crystal	space group	system	functional	remark	result
CoVO4	C2/m	(100) surface, 5.5 Å film	BEEF-vdW	-	electron affinity (EA) 7.23 eV
Bi<sub>3</sub>AsSe<sub>3</sub>	P2<sub>1</sub>/m, No. 11	(010) slab, thickness t = 10.5 Å	DFT-LDA	-	electron affinity (EA) 4.47 eV
HfGeSiN<sub>4</sub>	Cm, No. 8	tin replacing hafnium (SnHf) (6-fold site), 1-in-4 replacement	r2SCAN+rVV10	doubtful: it includes the strain energy of another functional's geometry	substitution energy E<sub>sub</sub> 4.23 eV
Zr<sub>3</sub>Ti<sub>2</sub>Al<sub>3</sub>	C2, No. 5	-	EAM (force field)	-	bulk modulus 86 GPa
Cd<sub>2</sub>SnPbP<sub>3</sub>Sb	P1, No. 1	-	DFT-LDA	doubtful: it includes the strain energy of another functional's geometry	E<sub>f</sub> 0.05 eV atom⁻¹
Nb2Ni	I4/mcm	-	MACE-MPA-0 (machine-learned potential)	-	cell volume per atom 16.0 Å^3/atom
TaPt<sub>5</sub>	C2/m, No. 12	(010) slab, thickness t = 7.8 Å	GGA-PBEsol	-	surface energy per unit area 2.59 J m-2
Na<sub>2</sub>BiSbTe<sub>4</sub>	P2/m, No. 10	neutral vacant tellurium site (VTe) (next to 2 Bi, 3 Na and 1 Sb), 32-atom simulation cell	AK13	-	calculated largest spacing between adjacent energy levels near the Fermi level 1.029 eV; calculated E<sub>LUMO</sub> − E<sub>HOMO</sub> 1.029 eV